Task: estimate the r2SCAN result for an O atom (bonded to 1 In and 2 Ga; 2.90 Å from the defect) at an O vacancy holding one H (charge -1; as H on metal; the missing O was bonded to 3 In and 1 Ga; nearest metals Ga at 1.9 Å, In at 2.6 Å, In at 2.7 Å, In at 3.1 Å and Ga at 3.2 Å) in reduced-density amorphous InGaZnO4 (ρ = 5.53 g cm⁻³) (remark: not checked against measurements; a learned potential made the glass; metals trap two of the electrons, and in HSE06 such forms are almost never as stable as charge +1; includes a lasting rearrangement of the glass; without the cell's charged background, about 0.2 eV higher per unit of positive charge; with the core hole its sign may differ).
Answer: initial-state O 1s core-level shift (CLS) from the mean O binding energy in the defect-free film -0.15 eV and initial-state ΔBE(O 1s) vs. the same atom without the defect 0.07 eV